Computed values

r2SCAN run on Ca2In8Ga (Cmmm), Sn substituting for In (site 3 of 3), 1 in 24 finished: substitution energy = 0.21 eV
rev-vdW-DF2 run on Ac₂SiBr₂ (P3̄m1), two-dimensional structure, 1 layer (remark: doubtful: it includes the strain energy of another functional's geometry) finished: formation energy = -1.50 eV/atom
r2SCAN+SOC run on AgAu₂InSb₂ (P4̄m2) finished: density of states within about 0.4 eV of the Fermi level = 0.336 states/eV per atom
PBEsol run on Pt4NiCu4, (001) film, about 7 Å thick (on the ordered crystal's own axes) finished: work function = 5.22 eV
optB86b-vdW run on Sn₇Si₅ (Pm) finished: computed gap between filled and empty levels = 0.000 eV
PBEsol run on Rb2LiCrI6, (10-10) film, about 14 Å thick (on the ordered crystal's own axes), with Br for the outermost I finished: mean distance to the nearest neighbour = 2.847 Å, height between the outermost atoms = 10.72 Å, distance from a replaced site to the nearest atom of the rest of the film = 2.491 Å
HSE06 run on ordered Cd₀.₈Hg₀.₂O (C2/m), S replacing O (S(O)) (next to 6 Cd), 1 in 15 (remark: doubtful: it includes the strain energy of another functional's geometry) finished: substitution energy = 1.47 eV
r2SCAN+D3(BJ) run on SnPtSe₄ (P3̄m1), Bi replacing Se (Bi(Se)) (site 4 of 4), 1 in 24 finished: density of states within about 0.4 eV of the Fermi level = 0.186 states/eV per atom